First-principles data

RPBE on rescaled r2SCAN geometries run on Cu (copper) (space group Fm-3m), N interstitial defect, in equilibrium with N2 at 1 bar, compound phases excluded (remark: the same calculation in r2SCAN missed its lab check on heats of solution) finished: log₁₀ c_eq (dissolved N atoms per host atom, T = 100 °C) = -36.4, log₁₀ c_eq (dissolved N atoms per host atom, T = 400 °C) = -22.2, log₁₀ c_eq (dissolved N atoms per host atom, T = 800 °C) = -15.5
RPBE on rescaled r2SCAN geometries run on Pd (palladium) (space group Fm-3m), N interstitial defect, in equilibrium with N2 at 1 bar, compound phases excluded (remark: the same calculation in r2SCAN missed its lab check on heats of solution; run without spin, though r2SCAN would give the crystal moments) finished: log₁₀ c_eq (dissolved N atoms per host atom, T = 100 °C) = -26.7, log₁₀ c_eq (dissolved N atoms per host atom, T = 400 °C) = -16.6, log₁₀ c_eq (dissolved N atoms per host atom, T = 800 °C) = -11.8
PBEsol on rescaled r2SCAN geometries run on W (tungsten) (space group Im-3m), N–vacancy complex, vacancies in thermal equilibrium, N2 partial pressure of 1 bar, neglecting compound formation (remark: not checked against measurements) finished: log₁₀ c_eq (dissolved N atoms per host atom, T = 100 °C) = -30.8, log₁₀ c_eq (dissolved N atoms per host atom, T = 400 °C) = -18.7, log₁₀ c_eq (dissolved N atoms per host atom, T = 800 °C) = -13.1
r2SCAN+rVV10 on rescaled r2SCAN geometries run on Zr (zirconium) (space group P6_3/mmc), N interstitial defect, in equilibrium with N2 at 1 bar, compound phases excluded (remark: the same calculation in r2SCAN missed its lab check on heats of solution; beyond the dilute limit, so only a formal value) finished: log₁₀ c_eq (dissolved N atoms per host atom, T = 100 °C) = 53.6, log₁₀ c_eq (dissolved N atoms per host atom, T = 400 °C) = 27.7, log₁₀ c_eq (dissolved N atoms per host atom, T = 800 °C) = 15.8
r2SCAN+rVV10 on rescaled r2SCAN geometries run on TiAl (titanium aluminide) (space group P4/mmm), N interstitial defect, in equilibrium with NH3 and H2 at 1 bar each, compound phases excluded (remark: not checked against measurements; run without spin, though r2SCAN would give the crystal moments; beyond the dilute limit, so only a formal value) finished: log₁₀ c_eq (dissolved N atoms per host atom, T = 100 °C) = 24.7, log₁₀ c_eq (dissolved N atoms per host atom, T = 400 °C) = 14.1, log₁₀ c_eq (dissolved N atoms per host atom, T = 800 °C) = 9.4
RPBE on rescaled r2SCAN geometries run on Pt (platinum) (space group Fm-3m), N interstitial defect, in equilibrium with NH3 and H2 at 1 bar each, compound phases excluded (remark: the same calculation in r2SCAN missed its lab check on heats of solution; run without spin, though r2SCAN would give the crystal moments) finished: log₁₀ c_eq (dissolved N atoms per host atom, T = 100 °C) = -36.6, log₁₀ c_eq (dissolved N atoms per host atom, T = 400 °C) = -19.7, log₁₀ c_eq (dissolved N atoms per host atom, T = 800 °C) = -11.7
r2SCAN meta-GGA run on V (vanadium) (space group Im-3m), N interstitial defect, in equilibrium with N2 at 1 bar, compound phases excluded (remark: this method missed its lab check on heats of solution; run without spin, though r2SCAN would give the crystal moments; beyond the dilute limit, so only a formal value) finished: log₁₀ c_eq (dissolved N atoms per host atom, T = 100 °C) = 40.0, log₁₀ c_eq (dissolved N atoms per host atom, T = 400 °C) = 20.3, log₁₀ c_eq (dissolved N atoms per host atom, T = 800 °C) = 11.3
PBEsol on rescaled RPBE geometries run on Co (space group Fm-3m), N trapped at a vacancy, ferromagnetic, vacancies in equilibrium, under 1 bar each of NH3 and H2, if no compound forms (remark: not checked against measurements) finished: log₁₀ c_eq (dissolved N atoms per host atom, T = 100 °C) = -27.9, log₁₀ c_eq (dissolved N atoms per host atom, T = 400 °C) = -14.6, log₁₀ c_eq (dissolved N atoms per host atom, T = 800 °C) = -8.2
r2SCAN meta-GGA run on Pd2Si (space group P-62m), interstitial N, under 1 bar of N2, if no compound forms (remark: not checked against measurements) finished: log₁₀ c_eq (dissolved N atoms per host atom, T = 100 °C) = -30.7, log₁₀ c_eq (dissolved N atoms per host atom, T = 400 °C) = -19.0, log₁₀ c_eq (dissolved N atoms per host atom, T = 800 °C) = -13.5
PBEsol on rescaled r2SCAN geometries run on TiAl3 (space group I4/mmm), interstitial N, under 1 bar each of NH3 and H2, if no compound forms (remark: not checked against measurements; beyond the dilute limit, so only a formal value) finished: log₁₀ c_eq (dissolved N atoms per host atom, T = 100 °C) = 3.6, log₁₀ c_eq (dissolved N atoms per host atom, T = 400 °C) = 2.5, log₁₀ c_eq (dissolved N atoms per host atom, T = 800 °C) = 2.2
r2SCAN meta-GGA run on TiSi (titanium monosilicide) (space group Pnma), N interstitial defect, in equilibrium with NH3 and H2 at 1 bar each, compound phases excluded (remark: not checked against measurements) finished: log₁₀ c_eq (dissolved N atoms per host atom, T = 100 °C) = -15.0, log₁₀ c_eq (dissolved N atoms per host atom, T = 400 °C) = -7.7, log₁₀ c_eq (dissolved N atoms per host atom, T = 800 °C) = -4.1
r2SCAN meta-GGA run on Ti (titanium) (space group P6_3/mmc), N interstitial defect, in equilibrium with NH3 and H2 at 1 bar each, compound phases excluded (remark: this method missed its lab check on heats of solution; beyond the dilute limit, so only a formal value) finished: log₁₀ c_eq (dissolved N atoms per host atom, T = 100 °C) = 49.3, log₁₀ c_eq (dissolved N atoms per host atom, T = 400 °C) = 27.9, log₁₀ c_eq (dissolved N atoms per host atom, T = 800 °C) = 18.1
r2SCAN+rVV10 on rescaled r2SCAN geometries run on OsAl (space group Pm-3m), N interstitial defect, in equilibrium with NH3 and H2 at 1 bar each, compound phases excluded (remark: not checked against measurements) finished: log₁₀ c_eq (dissolved N atoms per host atom, T = 100 °C) = -19.9, log₁₀ c_eq (dissolved N atoms per host atom, T = 400 °C) = -10.4, log₁₀ c_eq (dissolved N atoms per host atom, T = 800 °C) = -5.9
PBEsol on rescaled r2SCAN geometries run on RuAl (ruthenium aluminide) (space group Pm-3m), N interstitial defect, in equilibrium with NH3 and H2 at 1 bar each, compound phases excluded (remark: not checked against measurements) finished: log₁₀ c_eq (dissolved N atoms per host atom, T = 100 °C) = -16.3, log₁₀ c_eq (dissolved N atoms per host atom, T = 400 °C) = -8.5, log₁₀ c_eq (dissolved N atoms per host atom, T = 800 °C) = -4.6
RPBE on rescaled r2SCAN geometries run on Nb (niobium) (space group Im-3m), N interstitial defect, in equilibrium with NH3 and H2 at 1 bar each, compound phases excluded (remark: the same calculation in r2SCAN missed its lab check on heats of solution; beyond the dilute limit, so only a formal value) finished: log₁₀ c_eq (dissolved N atoms per host atom, T = 100 °C) = 23.2, log₁₀ c_eq (dissolved N atoms per host atom, T = 400 °C) = 13.6, log₁₀ c_eq (dissolved N atoms per host atom, T = 800 °C) = 9.4
r2SCAN meta-GGA run on Al (aluminum) (space group Fm-3m), N–vacancy complex, vacancies in thermal equilibrium, N2 partial pressure of 1 bar, neglecting compound formation (remark: not checked against measurements; a site further from the vacancy may bind it more) finished: log₁₀ c_eq (dissolved N atoms per host atom, T = 100 °C) = -2.8, log₁₀ c_eq (dissolved N atoms per host atom, T = 400 °C) = -3.0, log₁₀ c_eq (dissolved N atoms per host atom, T = 800 °C) = -3.0
PBEsol on rescaled r2SCAN geometries run on RhAl (rhodium aluminide) (space group Pm-3m), N interstitial defect, in equilibrium with N2 at 1 bar, compound phases excluded (remark: not checked against measurements) finished: log₁₀ c_eq (dissolved N atoms per host atom, T = 100 °C) = -40.1, log₁₀ c_eq (dissolved N atoms per host atom, T = 400 °C) = -24.0, log₁₀ c_eq (dissolved N atoms per host atom, T = 800 °C) = -16.5
r2SCAN meta-GGA run on TiSi2 (titanium disilicide) (space group Fddd), N interstitial defect, in equilibrium with N2 at 1 bar, compound phases excluded (remark: not checked against measurements) finished: log₁₀ c_eq (dissolved N atoms per host atom, T = 100 °C) = -12.5, log₁₀ c_eq (dissolved N atoms per host atom, T = 400 °C) = -9.0, log₁₀ c_eq (dissolved N atoms per host atom, T = 800 °C) = -7.4
r2SCAN+rVV10 on rescaled r2SCAN geometries run on Hf (hafnium) (space group P6_3/mmc), N interstitial defect, in equilibrium with NH3 and H2 at 1 bar each, compound phases excluded (remark: the same calculation in r2SCAN missed its lab check on heats of solution; beyond the dilute limit, so only a formal value) finished: log₁₀ c_eq (dissolved N atoms per host atom, T = 100 °C) = 52.5, log₁₀ c_eq (dissolved N atoms per host atom, T = 400 °C) = 29.7, log₁₀ c_eq (dissolved N atoms per host atom, T = 800 °C) = 19.3